Simulation summary

Formula, Space group, Case, Method, Remark, Result
nickel monoaluminide, "Pm-3m, #221", "randomly placed Mo atoms on Ni sites, 11.8 per 100 lattice sites, or 24% of the Ni sites", r2SCAN on PBEsol geometries, -, approximate relative contribution of nickel to the PDOS at E_F 59 %; approximate relative contribution of aluminum to the PDOS at E_F 6 %; approximate relative contribution of molybdenum to the PDOS at E_F 35 %
Al, Fm-3m, "randomly placed Ti atoms on Al sites, 2.9 per 100 lattice sites", r2SCAN on PBEsol geometries, -, approximate relative contribution of aluminum to the PDOS at E_F 72 %; approximate relative contribution of titanium to the PDOS at E_F 28 %
elemental rhodium, "Fm-3m, #225", "randomly placed Ti atoms on Rh sites, 2.9 per 100 lattice sites", r2SCAN on PBEsol geometries, -, approximate relative contribution of rhodium to the PDOS at E_F 99 %; approximate relative contribution of titanium to the PDOS at E_F 1 %
titanium disilicide, "Fddd, #70", "randomly placed Sn atoms on Si sites, 2.9 per 100 lattice sites, or 4% of the Si sites", r2SCAN on PBEsol geometries, -, approximate relative contribution of titanium to the PDOS at E_F 81 %; approximate relative contribution of silicon to the PDOS at E_F 16 %; approximate relative contribution of tin to the PDOS at E_F 2 %
amorphous W48B12N40, -, melt-quenched, r2SCAN on PBEsol geometries, some light atoms bonded to each other; not fully relaxed; a learned potential made the glass, rough relative contribution of tungsten to the PDOS at the Fermi level 88 %; rough relative contribution of boron to the PDOS at the Fermi level 2 %; rough relative contribution of nitrogen to the PDOS at the Fermi level 10 %
wolfram, "Im-3m, #229", "randomly placed Ir atoms on W sites, 3.0 per 100 lattice sites", r2SCAN on PBEsol geometries, -, approximate relative contribution of tungsten to the PDOS at E_F 92 %; approximate relative contribution of iridium to the PDOS at E_F 8 %
Ru60Si15O25 in the amorphous state, -, melt-quenched, r2SCAN on PBEsol geometries, "its elements have begun to separate, so it may depend on the cell's size; not fully relaxed; a learned potential made the glass", rough relative contribution of ruthenium to the PDOS at the Fermi level 97 %; rough relative contribution of silicon to the PDOS at the Fermi level 0.0 %; rough relative contribution of oxygen to the PDOS at the Fermi level 2 %
scandium trialuminide, "Pm-3m, #221", "randomly placed W atoms on Al sites, 12.0 per 100 lattice sites, or 16% of the Al sites", r2SCAN on PBEsol geometries, -, approximate relative contribution of scandium to the PDOS at E_F 41 %; approximate relative contribution of aluminum to the PDOS at E_F 16 %; approximate relative contribution of tungsten to the PDOS at E_F 43 %